Calculations on BiGaTeO6 (P312) with DFT-PBEsol yield a static dielectric constant of 23.6.

Calculations on BeZn4SeTe4 (Imm2) (ε_biax = +1.5% in the (001) plane) with DFT-r2SCAN yield a static dielectric constant of 10.7.

Calculations on Ge2N2O (Cmc21) ([010] axis strained uniaxially by +1%) with DFT-PBEsol yield a static dielectric constant of 7.6.

Calculations on RbCa2Cl5 (Immm) (at a pressure of 6 GPa) with DFT-r2SCAN yield a static dielectric constant of 6.0.

With DFT-PBEsol, we obtain for Lu3ScS4F4 (I4mm) (remark: doubtful) a static dielectric constant of 19.4.

With DFT-r2SCAN, we obtain for Be2PN3 (Cmc21) ([001] axis strained uniaxially by -0.75%) a static dielectric constant of 8.6.

Calculations on ScAlO3 (P21/m) (ε_biax = -1.5% in the (100) plane) with DFT-r2SCAN yield a static dielectric constant of 9.5.

Calculations on Ga2O3 (Pbcn) (+1% biaxial strain in the (100) plane) with DFT-r2SCAN yield a static dielectric constant of 15.9. Measurements on unstrained Ga2O3 (C2/m) find a static permittivity of 10 (approximate).

With r²SCAN+D3(BJ), we obtain for YNbO4 (P2/c) a static dielectric constant of 16.3.

Calculations on PbMg2CdTeSSe2 (P1) with DFT-PBEsol yield a static dielectric constant of 11.7.

Calculations on Y3ScO6 (R-3) with r²SCAN+D3(BJ) yield a static dielectric constant of 12.9.

With DFT-PBEsol, we obtain for Ga2Al2B3As7 (I-4m2) (remark: doubtful) a static dielectric constant of 13.4.

Calculations on Ca2ThS4 (Cmmm) ([001] axis strained uniaxially by -4.5%) with DFT-PBEsol yield a static dielectric constant of 11.9.

Calculations on AgLaO2 (P63/mmc) with DFT-PBEsol yield a static dielectric constant of 30.5.

With DFT-PBEsol, we obtain for ordered Ca0.8Sr0.2O (I4/m) a static dielectric constant of 18.3.

With DFT-r2SCAN, we obtain for KCd2AlS4 (I-42m) a static dielectric constant of 9.2.